DFT results

the gas-phase dissociative electron attachment e⁻ + RhCp(NCMe) → Rh(NCMe)⁻ + Cp, NCMe: acetonitrile by ωB97M-V//ωB97X-D3(BJ) (remark: not checked against measurements; a ground state's spin is unsure; spin-contaminated) → thermochemical threshold at 0 K 2.50 eV
gas-phase dissociative ionization e⁻ + SiHMeCl2 → SiMeCl2 + H⁺ + 2 e⁻ by B2GP-PLYP-D3(BJ)//ωB97X-D3(BJ) (remark: not checked against measurements) → thermochemical threshold at 0 K 17.41 eV